crystal, case, functional, remark, thermochemical onset at 0 K [eV]
electron-attachment-induced cleavage of vapor-phase AsOI2 into neutral AsOI and the atomic iodine anion, -, r2SCAN-D4//ωB97X-D3(BJ), not checked against measurements, -2.34
gas-phase dissociative ionization e⁻ + Si(NMe2)(OMe) → Si(NMe2) + OCH3⁺ (rearranged) + 2 e⁻, -, B2GP-PLYP-D3(BJ)//ωB97X-D3(BJ), not checked against measurements, 11.73
"dissociative ionization of gaseous CH2FCHF by electron impact to give rearranged CH2FCH⁺, neutral F and 2 outgoing electrons", "parent molecule: 1,2-difluoroethyl radical", CCSD(T)//ωB97X-D3(BJ), not checked against measurements, 12.18
gas-phase electron-impact dissociative ionization TiOI + e⁻ → I⁺ + TiO + 2e⁻, -, r2SCAN-D4//ωB97X-D3(BJ), "not checked against measurements; includes a large, rough spin-orbit shift", 13.60